First-principles data

compound; space group; case; theory; remark; result; measured
Au5Sn; R32; at 20 GPa; HSE06; without LO-TO splitting; highest zone-center phonon 179 cm⁻¹; -
YNi3Al2; Cmmm; -; r2SCAN; -; volume 14.7 Å³ per atom; -
Fe2CoGe; P4/mmm; -; PET-OMat-S (machine-learned potential); -; "elastic constant C44 78.66 GPa; Poisson's ratio (Hill average) 0.348"; -
NaAlPo2; I4/mcm; -; PBEsol; doubtful; hole mass (harmonic mean over directions) 0.373 m_e; -
Ga4NP2As; I-42m; -; r2SCAN+rVV10; -; volume 18.0 Å³ per atom; -
hexagonal InGaO3; P63/mmc; -2.25% uniaxial strain along [11-20]; HSE06; -; calculated smallest direct gap 3.576 eV; unstrained InGaO3 (β-Ga2O3 type, C2/m): band gap = 3.3 eV (approximate)
Ga3AlN3P; P3m1; -; MACE-MPA-0 (machine-learned potential); -; "shear modulus (Hill average) 64.66 GPa; Young's modulus (Hill average) 163.8 GPa; elastic constant C11 199.0 GPa; elastic constant C12 69.52 GPa; elastic constant C13 68.58 GPa; elastic constant C33 244.5 GPa"; -
PbGe9Si2; P3m1; -; HSE06; doubtful: it includes the strain energy of another functional's geometry; formation energy 0.12 eV per atom; -
Cd2HgS2Se; P1; -; BEEF-vdW; -; formation energy -0.39 eV per atom; -
AgLi2LaP2; P-3m1; -1.5% uniaxial strain along [0001]; PBEsol+D3(BJ); -; "energy relative to the unstrained cell 1.649 meV/atom; uniaxial stress, positive in tension -2.161 GPa"; -
HfTiAgCu; P4mm; -; PET-OMat-S (machine-learned potential); -; volume 17.0 Å³ per atom; -
ScPdSn; F-43m; on the lattice of ScNiSn; rev-vdW-DF2; -; "density of states within about 0.2 eV of the Fermi level 0.914 states/eV per atom; mean Fermi velocity 3.381 10⁵ m/s"; -